When an O atom (neighbours Ga at 1.84 Å (which has 4 O), Ga at 1.89 Å (5 O), Ga at 2.13 Å (5 O); 2.47 Å from the defect) at an O vacancy with one H 2.9 Å away (charge -1; as H on metal; the missing O was bonded to 3 Ga; the metals nearest to the vacant site are Ga at 1.3 Å, Ga at 1.6 Å, Ga at 2.6 Å, Ga at 3.5 Å and Ga at 3.5 Å) in non-crystalline Ga2O3 is calculated with LAK ΔSCF on r2SCAN geometries (remark: not checked against measurements; a learned potential made the glass; metals trap two of the electrons; without the cell's charged background, about 0.2 eV higher per unit of positive charge), the core-level O 1s binding-energy shift (relative to its element's mean in the defect-free film) is -1.11 eV. When a surface O atom (bonded to 2 La, and to Si of the adsorbate; 0.1 Å above the adsorbate-free surface's top heavy atom) beside reacted SiHCl3 (split into Cl2HSi (on O) and Cl (on La)) on (0001) face of hexagonal-phase La2O3 after hydroxylation, with OH at an areal density of 10.0 nm⁻² (adsorbed at an areal density of 0.83/nm²) is calculated with HSE06 ΔSCF on r2SCAN+rVV10 geometries (remark: its lab check passed, but had no case like this; one of several forms of this termination; the surface is metastable, as it has a lower form; the substrate's O line converged slowly; other products may be lower; a little less sure, as it converged slowly), the core-level O 1s binding-energy shift (relative to the substrate's own line) is 2.46 eV. When an O atom (neighbours Ga at 1.90 Å (which has 4 O), Ga at 2.02 Å (5 O), Zn at 2.06 Å (4 O), Zn at 2.12 Å (4 O); 3.36 Å from the defect) at an O vacancy (charge +2; the missing O was bonded to 1 Ga and 2 Zn; nearest metals Zn at 1.8 Å, Zn at 1.8 Å, Ga at 2.9 Å, Zn at 3.1 Å and Zn at 3.5 Å) in amorphous Ga-Zn oxide (Ga:Zn = 1:5) is calculated with r2SCAN ΔSCF (remark: not checked against measurements; a learned potential made the glass; without the cell's charged background, about 0.2 eV higher per unit of positive charge), the core-level O 1s binding-energy shift (relative to its element's mean in the defect-free film) is 0.50 eV. We ran r2SCAN ΔSCF on HSE06 geometries on an O atom (bonded to 4 Hf at 2.08 to 2.27 Å; 2.6 Å from the defect's centre; 2.5 Å into the monoclinic HfO2 from the interface) at an O vacancy (charge +2; 3.4 Å into the monoclinic HfO2 from the interface) in a stack of m-HfO2(001) on a-SiO2 (remark: atoms' shifts narrowly missed their lab check; one small model of the interface; atoms move off their sites; the defect has rebonded away from its first site) and found that its core-level O 1s binding-energy shift (relative to the mean line inside the monoclinic HfO2 without the defect) is 1.01 eV.